First-principles data

- gaseous AsCl(NHtBu), name: (tert-butylamido)chloroarsenic: ωB97M-V//ωB97X-D3(BJ) (remark: not checked against measurements) electron affinity (adiabatic) 1.44 eV
- rutile SnO₂ [P4₂/mnm], (V_O + Zn_Sn) complex, q = 0: r²SCAN average Bader charge of 2 O atoms 3.2 Å from the defect center -1.28 e, Bader charge of one O atom 3.8 Å from the defect center -1.27 e, Bader charge of one O atom 3.9 Å from the defect center -1.27 e, Bader charge of one Sn atom 3.9 Å from the defect center 2.59 e, Bader charge of one O atom 4.1 Å from the defect center -1.28 e
- hydroxylated α-cristobalite SiO₂(101) (4.9 OH/nm², single silanols), etch step (*O)3SiF + CHF3(g) → (*O)2SiF2 + *OCHF2 (CHF3 breaking the Si-O back bond), computational cell spanning 1.63 nm² in the surface plane: transition-state theory on RPBE//r2SCAN+rVV10 (remark: r2SCAN+rVV10 missed its lab check on barriers) log10 of the rate of passage through the TS in s⁻¹ per free site from the gas-phase reactant at 1 Torr and 25 °C -52.1, log10 of the rate of passage through the TS in s⁻¹ per free site from the gas-phase reactant at 1 Torr and 250 °C -29.0, log10 of the rate of passage through the TS in s⁻¹ per free site from the gas-phase reactant at 1 Torr and 600 °C -16.5
- Ni(iPr-dad)2 adsorbed on Ni/Si-terminated NiSi(111), iPr-dad: 1,4-diisopropyl-1,4-diazabutadiene: rev-vdW-DF2 (remark: this method missed its lab check on binding energies) Gibbs adsorption energy within the harmonic approximation at 200 °C and 10 Pa -0.21 eV, Gibbs adsorption energy within the harmonic approximation at 300 °C and 10 Pa 0.13 eV, Gibbs adsorption energy within the harmonic approximation at 400 °C and 10 Pa 0.46 eV
- the gas-phase dissociative ionization e⁻ + BF2(NH3) → BF2 + NH3⁺ + 2 e⁻: PBE0-D3(BJ)//ωB97X-D3(BJ) (remark: not checked against measurements) thermochemical threshold at 0 K 10.87 eV
- Al₂La [Fd3̄m], Clᵢ center: GGA-PBEsol (remark: not checked against measurements) relative formation energy of Cl (most stable site = 0) under extreme Al-rich conditions, at which a native defect forms at no energy cost 2.55 eV, relative formation energy of Cl (most stable site = 0) under extreme La-rich conditions, at which a native defect forms at no energy cost 1.73 eV, defect formation energy relative to the lowest-energy Cl site, with chemical potentials halfway between their extremes 1.35 eV
- m-ZrO₂, La_Zr center, charge +2, spin 3/2, about C1 symmetry, nucleus: O with 3 Zr at 2.14 to 2.20 Å, 1 La at 2.38 Å and 1 O at 2.39 Å, 2.39 Å from the atom with the most spin: HSE (remark: a lower, rearranged state exists; the sign means little, as η is near 1) ¹⁷O nuclear quadrupole coupling e²Qq/h -0.48 MHz, nuclear quadrupole coupling asymmetry η 0.93
- gas-phase reaction ZrF(NMe2)3 → Zr(NMe2)3 + F: ωB97M-V//PBE0-D3(BJ) (remark: not checked against measurements) enthalpy of bond dissociation at 298 K 664.0 kJ/mol, ΔG_r at 298 K and 1 bar 625 kJ/mol, ΔG_r at 500 K and 1 bar 597 kJ/mol, ΔG_r at 700 K and 1 bar 569 kJ/mol
- 50 cation% Sc-doped layered hexagonal AlN (buckling suppressed, dopants filling complete columns parallel to c), fully relaxed Al₂₄Sc₂₄N₄₈ supercell: GGA-PBEsol a-axis lattice constant 3.489 Å, lattice constant c 4.361 Å
- wurtzite GaN [P63mc], Sb on Ga's site: r²SCAN QTAIM charge of the Sb atom with the defect in the +2 charge state 2.40 e, QTAIM charge of the Sb atom with the defect in the +1 charge state 1.96 e, QTAIM charge of the Sb atom with the defect in the 0 charge state 1.55 e
- bare (110) face of molybdenum, HfCl4 adsorbed on a full inhibitor layer of acetic acid (bound by AcOH → C2H3O* + O* + ½ H2; 3.9 per nm²), cell footprint 1.54 nm²: r2SCAN+rVV10 d(Cl_ads–Mo_surf), shortest 2.50 Å, closest approach of the molecule's Hf to any inhibitor O atom 2.15 Å, vertical distance of the precursor's Hf above the undisturbed layer's highest heavy atom -0.1 Å, Bader charge of the adsorbate -0.05 e
- Be–Al pair (neutral atoms, isolated), lowest state found, referenced to the free atoms: scalar-relativistic CCSD(T) (remark: not checked against measurements) interatomic potential energy U(r) at r = 1.2 Å 12.35 eV, interatomic potential energy U(r) at r = 1.3 Å 8.936 eV, interatomic potential energy U(r) at r = 1.4 Å 6.315 eV, interatomic potential energy U(r) at r = 1.5 Å 4.352 eV, interatomic potential energy U(r) at r = 1.6 Å 2.933 eV, interatomic potential energy U(r) at r = 1.8 Å 1.246 eV
- (0001) face of beta-Si₃N₄ carrying 6.0 NH₂ and 6.0 NH groups per square nanometer, etch step (*N)2(*NH)GeF + HF(g) → (*N)2GeF2···*NH2 (HF adding across the Ge-N back bond (to *NH); Ge in place of the reacting Si atom), computational cell spanning 1.50 nm² in the surface plane: RPBE//r2SCAN+rVV10 (remark: not checked against measurements) E_ads of the reactant (negative if bound) -0.49 eV, ΔE_rxn from isolated reactants to product 0.45 eV
- the reaction HCHO* → HCO* + H* on Al/Co-terminated CoAl(110): harmonic transition-state theory on optB88-vdW//rev-vdW-DF2 (remark: the same calculation in rev-vdW-DF2 missed its lab check on barriers) log10(k_f/s⁻¹) at 200 °C 12.9, log10(k_f/s⁻¹) at 300 °C 13.0, log10(k_f/s⁻¹) at 400 °C 13.1, log10 of the backward rate constant in site⁻¹ s⁻¹ at 300 °C and unit coverages 7.6, reactive sticking coefficient at 300 °C (log10) 0.0
- association complex formed by MoF₆ and AlH(CH₃)₂ in the gas phase before they exchange ligands to yield MoHF₅ and Al(CH₃)₂F, in the singlet electronic state: r2SCAN-D4//ωB97X-D3(BJ) (remark: not checked against measurements) 298 K enthalpy referenced to the isolated reactants -27.6 kJ/mol
- amorphous In-Ga-Zn oxide (In:Ga:Zn = 2:1:1), O atom (bonded to 1 Ga and 2 Zn; 3.38 Å from the defect) at an O vacancy holding two H (charge 0; as two H on metals; the missing O was bonded to 2 Ga and 1 Zn; nearest metals Ga at 1.9 Å, Zn at 1.9 Å, Ga at 2.2 Å, Ga at 2.8 Å and In at 3.6 Å): r²SCAN (remark: such values missed their lab check; a learned potential made the glass; includes a lasting rearrangement of the glass) ¹⁷O quadrupole coupling C_Q (eQV_zz/h) 4.84 MHz, asymmetry parameter of the nuclear quadrupole interaction 0.17
- Nb(CH₃)Cl adsorbed on the Si-terminated NbSi₂(101̄2) surface: optB88-vdW//rev-vdW-DF2 (remark: the same calculation in rev-vdW-DF2 missed its lab check) formation energy ΔE_f with respect to solid niobium and gaseous CH₄, HCl and H₂ -1.45 eV
- gaseous TaOCl, name: chlorooxotantalum: PBE0-D3(BJ)//ωB97X-D3(BJ) (remark: not checked against measurements; a ground state's spin is unsure; lacks the spin-orbit correction) ionization energy without geometry relaxation 8.00 eV, adiabatic ionization potential 7.83 eV, E(neutral) − E(anion) with both at the neutral equilibrium geometry 1.53 eV, electron affinity (adiabatic) 1.65 eV
- substitutional La at the Si site in an amorphous SiO₂ stack between TiN(001) electrodes with 1.7 extra O/nm², interface #1, 2.9 Å from the electrode's outermost atomic layer, first shell of 1 N and 3 O, 8.6×10¹³/cm²: HSE (remark: one site in one model; the defect moves or rebonds away from this site) change in the electrode's Bader electron count caused by the defect -0.71, QTAIM atomic charge of La 2.19 e
- reactant complex of the gas-phase oxidative addition MoHCp(CO)2 + NH3 → MoH2(NH2)Cp(CO)2, in the singlet electronic state: ωB97X-D3(BJ) relative entropy at 298 K and 1 bar (vs. separated reactants) -144.7 J/(mol K), sum of Hirshfeld atomic charges Σq over the fragment from reactant 1 -0.23 e
- Pt2 cluster adsorbed on graphene, lowest-energy structure found, unreacted with the surface: rev-vdW-DF2 (remark: the same calculation in r2SCAN+rVV10 missed its lab check) energy gain per atom on clustering of isolated adatoms (positive if clustering is favourable) 0.66 eV, reaction energy for cluster(N) → cluster(N−1) + isolated adatom, all adsorbed 1.31 eV, energy per metal atom referenced to the bulk phase of the metal 3.38 eV
- gaseous GaH2(OEt)⁺, doublet, cation of: ethoxodihydridogallium: ωB97X-D3(BJ) Hirshfeld atomic charge of Ga 0.68 e, Hirshfeld charge per terminal H on the central Ga atom -0.04 e, Hirshfeld charge of the OEt ligand 0.41 e, unpaired spin population on gallium from Hirshfeld analysis 0.01, Hirshfeld spin density on each terminal H of the central Ga atom 0.01, ethoxy group spin population (Hirshfeld) 0.95
- Rh [Fm3̄m], Te on Rh's site at the coherent twin boundary on (111): r²SCAN (remark: not checked against measurements) segregation energy at the site closest to the fault plane (negative = bound) -0.038 eV, segregation energy at the lowest-energy site near the fault (negative = bound) -0.050 eV
- gas-phase reaction Ir(nacnac)3 → Ir(nacnac)2 + nacnac, nacnac: N,N'-dimethyl-2,4-pentanediiminato: PBE0-D3(BJ) Ir-L bond length in the reactant (L = leaving ligand, bound through N) 2.062 Å, Σ(Wiberg-Mayer bond orders) to the leaving ligand 0.95, Bader charge of the leaving ligand in the reactant -0.45 e, ΔE_elec for dissociation into unrelaxed fragments 577 kJ/mol